Simulation summary

Calculations on the (001) surface of FePt2 [No. 139] (11.3 Å film) with PBEsol+SOC yield a net magnetization of 1.2 Bohr magnetons per atom.
With DFT-PBEsol, we obtain for the (100) surface of Fe3Ir [No. 59] (4.0 Å film) a net magnetization of 1.8 Bohr magnetons per atom.
Calculations on the (11-20) surface of CoNiCu4 [No. 156] (6.2 Å film) with DFT-HSE06 yield a net magnetization of 0.5 Bohr magnetons per atom.
With PBEsol+SOC, we obtain for the (100) surface of V2AgO6 [No. 2] (10.4 Å film) (remark: doubtful) a net magnetization of 0.0 Bohr magnetons per atom.
With DFT-HSE06, we obtain for the (100) surface of Cs2MnF2Cl4 [No. 139] (3.4 Å film) a net magnetization of 0.3 Bohr magnetons per atom.
With DFT-r2SCAN, we obtain for the (101) surface of FeIr3Ga2 [P4/mmm] (5.7 Å film) a net magnetization of 0.7 Bohr magnetons per atom.
With MS1, we obtain for the (110) surface of CePtBi [No. 216] (9.6 Å film) a net magnetization of 0.3 Bohr magnetons per atom.
Calculations on Sc3Ti3Zn7 [R3m] with DFT-r2SCAN yield a net magnetization of 0.4 Bohr magnetons per atom.